When FrH2PO2 in Pnma, no. 62 is calculated with DFT (r2SCAN), the energy above hull is 19 meV/atom, the density is 4.07 g/cm³ and the formation energy with spin-orbit coupling is -1.411 eV/atom.